{"formula": "SrFeAl₃", "sg": "#221", "xc": "r2SCAN+SOC", "orbital moments (spins along a, Fe) [μB]": 0.016}
{"formula": "Sr2MnRh3As4", "sg": "P-4m2", "xc": "DFT-r2SCAN", "field gradient Vzz (Sr) [×10²¹ V/m²]": -0.86, "field gradient's asymmetry (Sr)": 0.05, "quadrupole coupling size (Sr) [MHz]": 6.37, "highest NQR line (Sr) [MHz]": 1.06, "field gradient Vzz (Mn) [×10²¹ V/m²]": 1.66, "field gradient's asymmetry (Mn)": 0.46}
{"formula": "Fe4CoRh", "sg": "C2/m", "xc": "DFT-r2SCAN", "states at the Fermi level [per eV per atom]": 0.45}
{"formula": "CuV4O11", "sg": "Cm", "xc": "DFT-r2SCAN", "density [g/cm³]": 4.01}
{"formula": "Na₂PbCdTe₄", "sg": "#82", "xc": "r2SCAN+rVV10", "energy above hull [meV/atom]": 159, "cohesive energy [eV/atom]": 2.62, "density [g/cm³]": 4.80, "formation energy with spin-orbit coupling [eV/atom]": -0.519}
{"formula": "C₆H₈Li₂O₄", "sg": "#2", "xc": "r2SCAN+rVV10", "bulk modulus [GPa]": 16}
{"formula": "SrCa₂N₂", "sg": "#164", "xc": "r2SCAN shifted to the HSE06 gap", "refractive index at 589 nm (across c)": 2.39, "refractive index at 589 nm (along c)": 2.46}
{"formula": "Ti₆Pd₇Al₁₆", "sg": "#225", "xc": "DFT-r2SCAN", "wavelength (dip in reflectance) [nm]": 400, "reflectance (dip in reflectance) [%]": 45}
{"formula": "NaZn₂(SeO₃)₂(OH)", "sg": "#62", "xc": "DFT-r2SCAN", "mean Bader charge (Na) [e]": 0.89, "mean Bader charge (Zn) [e]": 1.41, "mean Bader charge (H) [e]": 0.59, "mean Bader charge (Se) [e]": 2.04, "mean Bader charge (O) [e]": -1.20}
{"formula": "ScTiCu₄", "sg": "#123", "xc": "DFT-r2SCAN", "volume [Å³ per atom]": 14.0}
{"formula": "CrCo₂Rh₉", "sg": "#123", "xc": "DFT-r2SCAN", "plasma frequency [eV]": 5.99, "rms Fermi velocity [×10⁵ m/s]": 4.58, "resistivity times mean free path [×10⁻¹⁶ Ω m²]": 6.86, "lowest plasma frequency [eV]": 5.90, "highest plasma frequency [eV]": 6.16, "resistivity times mean free path along best axis [×10⁻¹⁶ Ω m²]": 6.46}
{"formula": "C₆ON₄", "sg": "#14", "xc": "r2SCAN+rVV10", "mean electron mass [electron masses]": 3.70}